Simulation summary

## bare Al(111) slab, surface Al atom (bonded to 8 Al, and to O of the adsorbate; level with the adsorbate-free surface's top heavy atom; one of 2 alike) beside reacted dicobalt hexacarbonyl tert-butylacetylene (rearranged), adsorption density 0.91 nm⁻²
r2SCAN+rVV10 results
remark: other products may be lower
shortest Al–Al bond length: 2.69 Å
longest Al-Al bond distance: 2.99 Å
r(Al_surf–O_ads): 1.84 Å